Simulation summary

Sc3CuZn3Si2 [P-62m], (10-10) surface, 5.5 Å film / hybrid DFT (HSE06) / density of states within about 0.2 eV of the Fermi energy 0.455 states/eV per atom